Formula, Space group, System, Functional, Isotropic ⁹Be hyperfine coupling a [MHz], Axial ⁹Be hyperfine coupling b (A∥ = a + 2b) [MHz], Quadrupole coupling eQVzz/h of ⁹Be [MHz], Field-gradient asymmetry η, Net spin on the atom (in its Voronoi cell) [electrons], Net s spin on the atom (in its PAW sphere) [electrons]
h-BN, P63/mmc, "Be on B's site next to Be on B's site, at the measured lattice, charge -1, spin 1/2, about C2 symmetry, nucleus: Be with 3 N at 1.55 to 1.58 Å, part of the defect, 1.58 Å from the atom with the most spin, mean of 2 alike", DFT-HSE06, 3.67, -2.09, 2.36, 0.46, 0.018, -0.003
wurtzite GaN, P63mc, "B on Ga's site next to Be on Ga's site, charge 0, spin 1/2, about Cs symmetry, nucleus: Be with 3 N at 1.70 to 1.71 Å, part of the defect, 2.83 Å from the atom with the most spin", DFT-HSE06, 0.67, -0.48, 2.16, 0.01, 0.006, -0.001